Within r²SCAN, an O atom (bonded to 1 In, 1 Ga and 2 Zn at 1.86 to 2.34 Å) in reduced-density amorphous InGaZnO₄ (ρ = 5.24 g cm⁻³) (pristine structure from quench run 5) (remark: such values missed their lab check; a learned potential made the glass) is found to have a C_Q (e²qQ/h) of ¹⁷O of 3.97 MHz and an electric field gradient asymmetry parameter of 0.23. Within ωB97M-V//r2SCAN+rVV10, the reaction [C2F3O2]* + MoO2Cl2 → Cl* + [C2F3O2]MoO2Cl at a full inhibitor layer of CF3COOH (bound by CF3COOH + OH* → C2O2F3* + H2O; 3.4 per nm²) on amorphous SiO₂ with 4.1 OH per 100 Å² of surface (1.45 nm² of surface per supercell) (remark: not checked against measurements; one patch of a glass that a learned potential made; the slab has a lower form) is found to have a transition-state level, with the zero of energy at the separated reactants of 1.27 eV, an activation barrier from the adsorbed state of 1.75 eV, a ΔE, separated reactants → adsorbed products of -0.03 eV and a reaction energy between isolated reactants and isolated products of 0.69 eV.